First-principles data

* lone Sb adatom on a suspended 1T-PtSe<sub>2</sub> sheet, one layer thick, with a single Pt vacancy: r2SCAN+rVV10 (remark: this method missed its lab check; the highest hop lies on one face, not in the crossing) transition-state energy relative to the isolated atom, for passage through the sheet -1.03 eV, saddle-point energy for Sb permeation through the sheet, relative to bulk Sb 1.76 eV, energy change from an adatom on the pristine sheet to the transition state for crossing the sheet 0.01 eV
* Al2O3 on cation-terminated In0.5Ga0.5As(001), Al atom (bonded to 4 O at 1.78 to 2.12 Å; 1.7 Å from the defect's centre; 2.0 Å into the amorphous Al2O3 from the interface) at an O vacancy (charge 0; 3.3 Å into the amorphous Al2O3 from the interface) in a stack: PBEsol ΔSCF on HSE06 geometries (remark: atoms' shifts narrowly missed their lab check; one small model of the interface; the alloy is an ordered stand-in; the frozen core made Al's shifts 12% off in test molecules) ΔE<sub>B</sub>(Al 2p) relative to the same atom in the defect-free system -0.23 eV, Al 2p core-level shift in the initial-state approximation, with respect to the same atom in the absence of the defect 0.27 eV, core-hole screening contribution to the Al 2p shift with respect to the same atom in the absence of the defect -0.50 eV